Calculated properties

baddeleyite-type hafnium(IV) oxide, iron interstitial defect, charge +3, 3 unpaired electrons
functional: DFT-HSE06
iron–oxygen separation for the 5th to 6th closest neighbouring oxygen atoms: 2.58 Å
radial spring constant between iron and the 5th to 6th closest oxygen atoms: -1.3 eV/Å²